formula  case  method  remark  result
bare W(110) surface  reaction [C2H3O2]* + Ru(EtCp)2 → EtCp* + [C2H3O2]Ru(EtCp)* (Ru(EtCp)2 = bis(ethylcyclopentadienyl)ruthenium) at a full inhibitor layer of acetic acid (bound by AcOH → C2H3O2* + ½ H2; 7.4 per nm²), 1.48 nm² of surface per supercell  r2SCAN+rVV10  not checked against measurements; from a constrained structure, not a true saddle  energy of the transition state with respect to the separated reactants 9.26 eV; activation energy from the adsorbed state 9.86 eV
methylated amorphous SiO₂ with 2.8 Si-CH₃/nm² and 1.4 OH/nm² (model of SiOCH)  reaction RuCpEt(CO)2 → Ru(C5H5)Et(CO)* + CO (RuCpEt(CO)2 = dicarbonyl(cyclopentadienyl)(ethyl)ruthenium) at a full inhibitor layer of bis(dimethylamino)dimethylsilane (bound by SiMe2(NMe2)2 + H* → SiC4H12N* + C2H7N; 0.7 per nm²), 1.45 nm² of surface per supercell  r2SCAN+rVV10  not checked against measurements; from a constrained structure, not a true saddle; one patch of a glass that a learned potential made; the slab may have a lower form  energy of the transition state with respect to the separated reactants 2.31 eV; activation energy from the adsorbed state 2.97 eV; ΔE‡ shift of the TS level by the inhibitor (inhibited − uninhibited, best site on each) 0.95 eV
amorphous Si₃N₄ film surface with NH₂ and NH site densities of 4.3 and 4.3 nm⁻², respectively  reaction Mo(CO)6 → MoC6O6(NH2)* (in which the surface's Si-N bond parts, with what it took from the surface in brackets) at a full inhibitor layer of HCOOH (bound by HCOOH + NH2* → CHO2* + NH3; 4.3 per nm²), less one molecule per cell,, 1.16 nm² of surface per supercell  r2SCAN+rVV10  not checked against measurements; an unconfirmed saddle; its edge-sharing tetrahedra may be unusually reactive; one patch of a glass that a learned potential made; the slab has a lower form  energy of the transition state with respect to the separated reactants 0.72 eV; activation energy from the adsorbed state 1.39 eV; ΔE‡ shift of the TS level by the inhibitor (inhibited − uninhibited, best site on each) -0.27 eV
bare Ru(0001)  reaction HfCpCl3 → C5H4Cl3Hf* + H* (by C-H scission; HfCpCl3 = trichloro(cyclopentadienyl)hafnium) at a full inhibitor layer of (dimethylamino)trimethylsilane (bound by SiMe3(NMe2) → SiC5H14N* + ½ H2; 1.9 per nm²), 1.57 nm² cell  optB88-vdW//r2SCAN+rVV10  not checked against measurements; the inhibitors move aside, over an unknown barrier; the top may be a constrained point on the way into the layer  energy of the transition state with respect to the separated reactants -0.08 eV; ΔE‡ shift of the TS level by the inhibitor (inhibited − uninhibited, best site on each) 1.65 eV
bare Cu(111) surface  reaction Ru(EtCp)2 → Ru(EtCp)* + EtCp* (Ru(EtCp)2 = bis(ethylcyclopentadienyl)ruthenium) at a full inhibitor layer of hexanethiol (bound by HexSH → C6H13S* + ½ H2; 6.1 per nm²), 1.48 nm² of surface per supercell  rev-vdW-DF2//r2SCAN+rVV10  not checked against measurements; from a constrained structure, not a true saddle; the inhibitors move aside, over an unknown barrier  energy of the transition state with respect to the separated reactants 11.61 eV; activation energy from the adsorbed state 11.98 eV; ΔE‡ shift of the TS level by the inhibitor (inhibited − uninhibited, best site on each) 11.50 eV
bare Co(0001) surface  reaction HfCl4 → HfCl3* + Cl* at a full inhibitor layer of ethanol (bound by EtOH → C2H5O* + ½ H2; 5.4 per nm²), 1.47 nm² of surface per supercell  r2SCAN+rVV10  not checked against measurements; the inhibitors move aside, over an unknown barrier; the top may be a constrained point on the way into the layer  energy of the transition state with respect to the separated reactants -0.05 eV; ΔE‡ shift of the TS level by the inhibitor (inhibited − uninhibited, best site on each) 2.02 eV
bare TiN(100)  reaction IiPr → C9H15N2* + H* (by C-H scission, on the surface's metal atoms; IiPr = 1,3-diisopropylimidazol-2-ylidene), 1.16 nm² cell  rev-vdW-DF2//r2SCAN+rVV10  r2SCAN+rVV10 missed its lab check on barriers  energy of the transition state with respect to the separated reactants 0.13 eV
low-k organosilicate glass (SiCOH) with a 1:1 CH3:Si ratio (Si₂₂C₂₂O₃₃H₆₆ supercell)  reaction Si-O + H2 → Si-H + H-O of one molecule with one Si-O bond, a single typical 1.63 Å bond between the attacked Si (bound to 3 O, 1 C) and the leaving O (bound to 2 Si, bond angle 133°)  r2SCAN on r2SCAN+rVV10 geometries  barely checked against measurements; the glass is a bond-switching model; probably about 0.2 eV too low, to judge by coupled cluster on molecules  E_TS (vs. free gas + empty glass) 2.75 eV; barrier to reaction from the molecule's energetically most favourable state beside the bond 2.53 eV
TiO₂ (amorphous)  reaction Ti-O + HF → Ti-F + H-O of one molecule with one Ti-O bond, site selected for a low-lying product state, Ti–O distance 1.79 Å, first shell of 5 O for the attacked Ti and 2 Ti for the leaving O, Ti–O–Ti = 138°  r2SCAN on r2SCAN+rVV10 geometries  barely checked against measurements; a learned potential made the glass; other bonds change too; probably about 0.2 eV too low, to judge by coupled cluster on molecules; the search is unsure in glasses with a metal; the attacked bond doesn't fully break  E_TS (vs. free gas + empty glass) 0.44 eV; barrier to reaction from the molecule's energetically most favourable state beside the bond 0.61 eV
a-HfO₂ with a surface OH coverage of 6.7 per nm²  reaction MoO2Cl2 → MoO2Cl* + Cl* at a full inhibitor layer of trimethoxy(propyl)silane (bound by Si(nPr)(OMe)3 + H* → SiC5H13O2* + CH4O; 2.5 per nm²), less one molecule per cell,, 1.19 nm² of surface per supercell  HSE06-D3(BJ)//r2SCAN+rVV10  not checked against measurements; from a constrained structure, not a true saddle; one patch of a glass that a learned potential made  energy of the transition state with respect to the separated reactants -1.43 eV; activation energy from the adsorbed state 0.21 eV; ΔE‡ shift of the TS level by the inhibitor (inhibited − uninhibited, best site on each) 0.41 eV
model native oxide of W: a-WO₃, 4.1 OH nm⁻²  reaction [C5H13O2Si]* + Ru(tmm)(CO)3 → [C5H13O2Si]Ru(tmm)(CO)2* + CO (Ru(tmm)(CO)3 = tricarbonyl(trimethylenemethane)ruthenium) at a full inhibitor layer of trimethoxy(propyl)silane (bound by Si(nPr)(OMe)3 + H* → SiC5H13O2* + CH4O; 2.0 per nm²), 1.46 nm² of surface per supercell  optB88-vdW//r2SCAN+rVV10  not checked against measurements; an unconfirmed saddle; one patch of a glass that a learned potential made  energy of the transition state with respect to the separated reactants 1.19 eV; activation energy from the adsorbed state 1.92 eV
fluorinated In₂O₃(111) surface of the bixbyite phase at a F coverage of 10.1 nm⁻²  etch step *InF4 + *O + HF(g) + HF(g) → *InF4-F + *O-H + HF(g) (HF splitting its H-F bond over InF4 and O, with a second HF as the proton's relay), periodic surface cell, 1.78 nm² in area  HSE06-D3(BJ)//r2SCAN+rVV10  not checked against measurements; a barrierless path may exist; a higher saddle may lie on the way; the saddle covers only a later part of the step; the saddle may be that of another motion; the surface has many forms, and lower ones may exist  E_TS − E_separated reactants -1.25 eV
a-Al₂O₃ with a surface OH coverage of 7.2 per nm²  reaction MoCl5 → MoCl4* + Cl* at a full inhibitor layer of butylphosphonic acid (bound by BuPO3H2 + OH* → PC4H10O3* + H2O; 5.4 per nm²), less one molecule per cell,, 1.11 nm² of surface per supercell  r2SCAN+rVV10  not checked against measurements; an unconfirmed saddle; one patch of a glass that a learned potential made; the reference layer relaxed to a lower form; the slab has a lower form  energy of the transition state with respect to the separated reactants 0.56 eV; activation energy from the adsorbed state 2.07 eV; ΔE‡ shift of the TS level by the inhibitor (inhibited − uninhibited, best site on each) 2.32 eV
amorphous fluorinated silicon oxide (SiOF) with 7 at.% fluorine (simulation cell Si₃₆F₈O₆₈)  reaction Si-O + HCl → Si-Cl + H-O of one molecule with one Si-O bond, for cleavage of one 1.63 Å bond selected for a low transition-state energy, where the attacked Si has 4 O neighbors and the departing O has 2 Si neighbors, with an Si–O–Si angle of 132°  r2SCAN on r2SCAN+rVV10 geometries  barely checked against measurements; the glass is a bond-switching model; probably about 0.2 eV too low, to judge by coupled cluster on molecules; the highest of 2 saddles  E_TS (vs. free gas + empty glass) 1.11 eV; barrier to reaction from the molecule's energetically most favourable state beside the bond 1.33 eV
otherwise hydrogen-terminated 4H-SiC(0001) surface with steps one bilayer high  reaction SiH2(g) → SiH2* (addition to dangling bonds; the Si atom bridges the two sites) at two neighbouring atoms of a step's edge (bare C and bare C), slab model with a 2.62 nm² lateral cell  rev-vdW-DF2//r2SCAN+rVV10  r2SCAN+rVV10 missed its lab check on barriers; a lower path may exist; a spin crossing wasn't calculated; a structure isn't fully relaxed  E_TS − E(separated reactants) -3.68 eV
amorphous silicon nitride with 20 at.% incorporated H (SiN:H, simulated as Si₄₄N₆₂H₂₆)  reaction Si-N + NH3 → Si-NH2 + H-N of one molecule with one Si-N bond, average of 3 typical bonds  r2SCAN+rVV10  barely checked against measurements; the glass is a bond-switching model; probably about 0.2 eV too low, to judge by coupled cluster on molecules; at some sites the attacked bond doesn't fully break  E_TS (vs. free gas + empty glass) 3.35 eV; barrier to reaction from the molecule's energetically most favourable state beside the bond 3.18 eV